Computed values

formula	case	functional	remark	quadrupole coupling C_Q of ⁷¹Ga [MHz]
glassy Ga$_{2}$O$_{3}$	Ga atom (bonded to 5 O; to 4 O without the defect; 2.59 Å from the defect) at interstitial H (charge -1; as a hydroxyl; nearest metals Ga at 2.4 Å, Ga at 2.6 Å, Ga at 2.6 Å, Ga at 2.7 Å and Ga at 2.8 Å)	LAK on r2SCAN geometries	such values missed their lab check; a learned potential made the glass; metals trap two of the electrons; includes a lasting rearrangement of the glass	17.1
amorphous ternary oxide containing gallium and zinc in a mole ratio of 5 to 1	Ga atom (bonded to 5 O; 2.48 Å from the defect) at an O vacancy holding two H (charge +2; as one H on metal and a hydroxyl; the missing O was bonded to 3 Ga; nearest metals Ga at 1.9 Å, Ga at 2.0 Å, Ga at 2.1 Å, Zn at 3.0 Å and Ga at 3.1 Å)	HSE06 on r2SCAN geometries	such values missed their lab check; a learned potential made the glass	15.3
amorphous Ga-Zn oxide (Ga:Zn = 2:1)	Ga atom (bonded to 5 O; 3.17 Å from the defect) at interstitial H (charge -1; as H on metal; nearest metals Ga at 1.5 Å, Zn at 2.2 Å, Ga at 2.7 Å, Ga at 3.2 Å and Zn at 3.7 Å)	HSE06 on r2SCAN geometries	such values missed their lab check; a learned potential made the glass; usually not the lowest form at this charge	-15.0
amorphous ternary oxide containing indium and gallium in a mole ratio of 1 to 5	Ga atom (bonded to 5 O; 3.21 Å from the defect) at an O vacancy (charge +2; the missing O was bonded to 3 Ga; nearest metals Ga at 1.8 Å, Ga at 2.0 Å, Ga at 2.3 Å, Ga at 2.5 Å and Ga at 3.2 Å)	HSE06 on r2SCAN geometries	such values missed their lab check; a learned potential made the glass; includes a lasting rearrangement of the glass	27.8